Task: estimate the PET-OMAD-S (machine-learned potential) result for Bi1 Pd2 Sb1 in P-6m2.
Answer: E<sub>form</sub> -0.38 eV per atom

Task: estimate the GGA-PBE result for Co4 Si6 Y5 in Immm.
Answer: E<sub>form</sub> -0.73 eV per atom

Q: What does r²SCAN give for C1 Mo3 N1 Ta1 in Cm?
A: The E<sub>form</sub> is -0.31 eV per atom.

Q: What does GGA-PBEsol give for ordered CdSe<sub>0.5</sub>Te<sub>0.5</sub> in Cm?
A: The E<sub>form</sub> is -0.45 eV per atom.

Task: estimate the GGA-PBEsol result for delafossite PdCoO<sub>2</sub> in R-3m.
Answer: E<sub>form</sub> -0.95 eV per atom

Task: estimate the GGA-PBE result for ordered InAs<sub>0.75</sub>Sb<sub>0.25</sub> in Cm (remark: doubtful: it includes the strain energy of another functional's geometry).
Answer: E<sub>form</sub> -0.17 eV per atom

Q: What does r²SCAN give for Ti5NbN6 in P-3m1?
A: The E<sub>form</sub> is -1.84 eV per atom.

Task: estimate the DFT-LDA result for Au1 O2 in Fd-3m (remark: doubtful: it includes the strain energy of another functional's geometry).
Answer: E<sub>form</sub> 0.19 eV per atom